DFT results

With r2SCAN+rVV10, we obtain for the band of the Si-O stretch of OH bonded to Si (mixed with the motion of the slab's own bonds; the highest in wavenumber of 3 such; one mode per cell) at the reacting site after the step O-H* + Si(nPr)(OMe)3 → O-Si(OMe)3* + C3H8 on OH-terminated α-cristobalite SiO2(101) with 4.9 single Si-OH groups per nm² (lateral cell size 1.6 nm²) (remark: such values missed their lab check in r2SCAN+rVV10; the product may have lower forms) an ω_harm of 1007 cm⁻¹ and a harmonic frequency ω of the deuterated analog (D for H) of 975 cm⁻¹.